Simulation summary

polar Pca2₁ ZrO$_{2}$ with cation-site Sc and anion-site Cl fractions of 6.25% and 3.12% respectively, 0 GPa, Zr$_{30}$Sc$_{2}$O$_{62}$Cl$_{2}$ quasirandom supercell, single configuration
functional: hybrid DFT (HSE06)
remark: not checked against measurements
average high-frequency dielectric constant ε$_{∞}$: 4.70